Computed values

Crystal; Case; Method; Remark; Result
dehydrated a-SiO₂ (strained, exposed Si sites, 1.4 free OH nm⁻²); C atom (bonded to 3 C) of intact adsorbed benzaldehyde, coverage 0.69 per nm²; r2SCAN ΔSCF on r2SCAN+rVV10 geometries; "not checked against measurements; one small patch, and a learned potential made the glass; the surface is metastable, as it has a lower form; at best metastable, as a reacted form is lower"; "core-level C 1s binding-energy shift (relative to C bonded to 3 C in gaseous benzaldehyde) 0.83 eV; initial-state part of the C 1s shift (relative to C bonded to 3 C in gaseous benzaldehyde) 1.50 eV; final-state (screening) part of the C 1s shift (relative to C bonded to 3 C in gaseous benzaldehyde) -0.67 eV"
clean Ru(0001) surface; "C atom (in CH3Al; bonded to 3 H and Al) of reacted AlHMe2 (split into CH4Al (on Ru) and CH3 (on Ru)), coverage 0.99 per nm²"; PBEsol ΔSCF on r2SCAN+rVV10 geometries; "not checked against measurements; other products may be lower"; core-level C 1s binding-energy shift (relative to C bonded to 3 H and Al in gaseous AlHMe2, after adding the adsorbate-free surface's work function) -1.13 eV